Simulation summary

magnesium tin lead arsenide Mg2SnPb3As4 (No. 6) by r2SCAN meta-GGA → formation energy -0.29 eV per atom
Ru3WO8 (Immm) by r2SCAN meta-GGA → formation energy -1.47 eV per atom
zirconium niobium tungsten nitride Zr3Nb2WN6 (No. 156) by r2SCAN+SOC → formation energy -1.33 eV per atom
yttrium hafnium nitride YHf2N3 (No. 139) by HSE06 hybrid DFT → formation energy -1.76 eV per atom